formula, system, method, remark, "overall reaction barrier, maximum energy rise from any state to a subsequent state, including product desorption [eV]"
"alpha-cristobalite SiO₂ (101) surface, single silanol coverage 4.9 /nm²", "reaction O-H* + Sn(NMe2)4 → O-Sn(NMe2)3* + HNMe2 (first ligand exchange), cell cross-section 1.63 nm² parallel to the surface", RPBE//r²SCAN+rVV10, r2SCAN+rVV10 missed its lab check on barriers; no saddle was found; the barrier from the intact adsorbed state is unknown, 0.00
Cl/Si(001)-(2×1) with ε∥ = −3.0%, "reaction SiH4(g) + Cl* → H* + SiH3Cl(g) (exchange with a surface group; the two bonds swap partners) at a surface Si atom, cell cross-section 2.22 nm² parallel to the surface", ωB97M-V//r²SCAN+rVV10, not checked against measurements; includes a rearrangement after desorption, 1.75